- anti-K2NiF4-type Ca4Bi2O: MACE-MPA-0 (machine-learned potential) lowest optical phonon at the zone centre (negative if imaginary) 58.82 cm⁻¹
- pyrite-type PbO2 in Pa-3, +3% shear strain between [110] and [001]: PET-MAD-S 1.6+D3(BJ) (machine-learned potential) lowest optical phonon at the zone centre (negative if imaginary) 24.96 cm⁻¹
- ordered Mg0.4Zn0.6S0.2Te0.8 in R3m, No. 160: PET-MAD-S 1.6 (machine-learned potential) lowest optical phonon at the zone centre (negative if imaginary) 24.50 cm⁻¹
- ordered CdS0.8Se0.2 in R3m, No. 160: r2SCAN lowest optical phonon at the zone centre (negative if imaginary) 26.37 cm⁻¹